Calculated properties

When beryllium hexaaluminate in P2_1/c is calculated with r2SCAN+D3, the volume is 8.6 Å³/atom.